[DFT-HSE06] hexagonal RbK3ZnSb2 (space group P6_3/mmc, #194): calculated Eg = 1.59 eV
[r2SCAN+rVV10] C8H10Br3Cu2NO2 (space group P-1): electron effective mass = 12.00 m_0
[DFT-r2SCAN] hexagonal Pr5Ge3C (space group P6_3/mcm, #193): D_calc = 6.57 g cm⁻³
[DFT-r2SCAN] Au5Zn2Ga2 (space group C2/m): elastic tensor component C46 = -10.5 GPa
[DFT-r2SCAN] Cs2Pu3RuO12 (space group C2/m): Ru local moment = 1.39 μB
[r2SCAN+rVV10] tetragonal Ba4Sb2N (space group I4/mmm, #139): ε2^inter(3 eV) = 6.6, ε2^inter(5 eV) = 8.2
[DFT-r2SCAN] monoclinic CaYAuSe3 (space group P2_1/m, #11): mean Bader effective charge QB of Ca = 1.52 e, mean Bader effective charge QB of Y = 1.95 e, mean Bader effective charge QB of Au = -0.20 e, mean Bader effective charge QB of Se = -1.09 e
[r2SCAN+rVV10] orthorhombic Ba3Pt4Sb4 (space group Immm, #71): ΔHf = -0.95 eV/atom
[r2SCAN+rVV10 shifted to the HSE06 gap] triclinic C20H14CuO10 (space group P-1, #2): long-wavelength refractive index = 1.81, high-frequency dielectric constant ε∞ = 3.29, index of refraction at 589 nm = 1.86, zero-frequency electronic birefringence Δn(0) = 0.519, birefringence (λ = 589 nm) = 0.589, Abbe number = 22
[DFT-r2SCAN] monoclinic SrAuScSe3 (space group P2_1/m, #11): energy above the ground-state hull = 66 meV per atom, atomisation energy per atom = 4.38 eV/atom, D_calc = 6.48 g cm⁻³, formation energy with SOC = -1.578 eV/atom
[r2SCAN+U] orthorhombic CsCeF4 (space group Pnma, #62): Ce local moment = 0.94 μB
[DFT-r2SCAN] tetragonal VNi15Si4 (space group P4/mmm, #123): R(450 nm) = 61 %, R(550 nm) = 68 %, R(633 nm) = 69 %, R(650 nm) = 69 %
[DFT-r2SCAN] monoclinic Li2NpPuS4 (space group P2/m, #10): occupation n_3p per S atom = 4.7, occupied S 3p band center relative to the valence band maximum = -3.53 eV
[r2SCAN+rVV10] monoclinic K2PaI2Br4 (space group C2/m, #12): occupied I 5p band center relative to the valence band maximum = -2.64 eV, occupation n_4p per Br atom = 5.4, occupied Br 4p band center relative to the valence band maximum = -3.47 eV
[DFT-r2SCAN] orthorhombic LaTc2C2 (space group Fddd, #70): ε2^inter(3 eV) = 16, ε2^inter(5 eV) = 9.6
[DFT-r2SCAN] Ca2MgS3 (space group P-3m1): energy separation ΔE to the next valence band = 0.02 eV